compound & system & method & remark & result \\
\hline
indium zinc oxide (amorphous, 5 In per 1 Zn) & In atom (bonded to 6 O at 2.12 to 2.43 Å), melt-quench model no. 4, without defects & LAK on r2SCAN geometries & such values missed their lab check, which had only other elements; a learned potential made the glass & indium-115 quadrupolar coupling C_Q -238 MHz \\
a-In–Ga–Zn–O with cation ratio In:Ga:Zn = 3:2:1 & In atom (bonded to 6 O; 3.46 Å from the defect) at an O vacancy holding two H (charge +2; as one H on metal and a hydroxyl; the missing O was bonded to 2 In and 1 Ga; nearest metals In at 2.0 Å, In at 2.1 Å, Ga at 2.8 Å, Ga at 3.0 Å and Ga at 3.4 Å) & HSE06 on r2SCAN geometries & such values missed their lab check, which had only other elements; a learned potential made the glass & indium-115 quadrupolar coupling C_Q -236 MHz \\
indium gallium oxide (amorphous, 1 In per 2 Ga) & In atom (bonded to 5 O; to 6 O without the defect; 2.20 Å from the defect) at an O vacancy (charge 0; the missing O was bonded to 2 In and 2 Ga; nearest metals Ga at 1.5 Å, In at 1.8 Å, In at 2.2 Å, Ga at 2.5 Å and Ga at 3.7 Å) & r²SCAN & such values missed their lab check, which had only other elements; a learned potential made the glass & indium-115 quadrupolar coupling C_Q -181 MHz; electric-field-gradient (EFG) asymmetry η 0.35 \\
indium zinc oxide (amorphous, 2 In per 1 Zn) & In atom (bonded to 5 O; 2.60 Å from the defect) at two interstitial H from a split H2 (charge 0; as one H on metal and a hydroxyl; the metals nearest to either H are Zn at 1.6 Å, Zn at 1.7 Å, In at 2.6 Å, Zn at 2.6 Å and In at 2.6 Å) & r²SCAN & such values missed their lab check, which had only other elements; a learned potential made the glass & indium-115 quadrupolar coupling C_Q 381 MHz; electric-field-gradient (EFG) asymmetry η 0.34 \\